[AM05] tungstenite (WS2) (space group P63/mmc) (remark: doubtful: it includes the strain energy of another functional's geometry): total energy with respect to the R-3m structure = -295.9 meV per atom
[PET-OMat-S (machine-learned potential)] PtPdGeSi (space group Pm), -3% [100] uniaxial strain, lateral dimensions fixed: energy relative to the unstrained structure = 9.075 meV per atom, σ_uniaxial (tensile > 0) = -6.281 GPa
[DFT (PBEsol)] Na2IrO3 (space group C2/m): density of states N(E) averaged over approximately EF ± 0.4 eV = 0.484 states/eV per atom, spin polarization near EF = -38.61 %, largest atomic spin magnetic moment = 0.598 μB [experiment: ordered moment = 0.22 μB (for Ir, zigzag order, neutron diffraction)]
[DFT (PBE)] TiC2 (space group P6/mmm), on the lattice of TiB2: density of states N(E) averaged over approximately EF ± 0.2 eV = 0.423 states/eV per atom, average Fermi velocity = 6.358 10⁵ m/s, direction-averaged ρλ = 5.931 10⁻¹⁶ Ω m², (ρλ)_ab = 5.725 10⁻¹⁶ Ω m², (ρλ)_c = 6.390 10⁻¹⁶ Ω m²
[DFT (PBE)] zincblende SiGe (space group F-43m): isotropic shear modulus μ (Hill approximation) = 54.74 GPa, Young's modulus E in the Hill approximation = 131.8 GPa, single-crystal elastic constant C11 = 129.1 GPa, single-crystal elastic constant C12 = 46.53 GPa, single-crystal elastic constant C44 = 66.13 GPa
[DFT (PBEsol)] LiOsSi2O6 (space group Fm-3m): density of states N(E) averaged over approximately EF ± 0.2 eV = 0.278 states/eV per atom
[DFT (PBEsol)] Cd2MgS3 (space group P3m1): volumetric mass density = 3.977 g/cm³, average nearest-neighbor distance = 2.484 Å, cell length a = 4.086 Å, unit-cell parameter c = 9.974 Å, average distance from the Mg site to its 4 nearest neighbors = 2.462 Å
[HSE06@PBE] CsLiTa2O6 (space group R3m): theoretical lowest direct bandgap = 4.484 eV
[DFT (PBEsol)] Hf3TiN4 (space group P21/m), +2.4% biaxial strain in the (100) plane, other dimensions held: average nearest-neighbor distance = 2.217 Å, shortest Ti nearest-neighbour distance = 2.176 Å, longest Ti–X distance (X = first-shell neighbor) = 2.324 Å
[PBE+D3(BJ)] InSbTe3 (space group R3m), +1% uniaxial deformation along [11-20]: mean strain normal to the load axis = -0.360 %
[SevenNet-0 (machine-learned potential)] Zn2In3AlO8 (space group R-3m): B0 = 145 GPa
[DFT (PBEsol)] GaAlP2 (space group R3m), +1.5% isotropic strain within the (0001) plane: ε⊥ (normal to the (0001) plane) = -0.749 %
[PET-OMat-S (machine-learned potential)] Pt3PdGeSi3 (space group Pm) (remark: without LO-TO splitting): ω_max(Γ) = 380 cm⁻¹
[MACE-MPA-0+D3(BJ) (machine-learned potential)] Ag2S (space group Cmcm), -1.5% uniaxial deformation along [100] (remark: doubtful: it relaxed to a cell whose proportions differ from the given one's by over 8%): energy relative to the unstrained structure = 0.990 meV per atom, σ_uniaxial (tensile > 0) = -1.108 GPa
[PET-OMAD-S (machine-learned potential)] Al2B2N3Sb (space group Amm2) (remark: without LO-TO splitting): ω_max(Γ) = 1345 cm⁻¹
[DFT (PBEsol)] antiperovskite Sr3NSb: lowest optical phonon frequency at Γ (imaginary shown as negative) = 76.55 cm⁻¹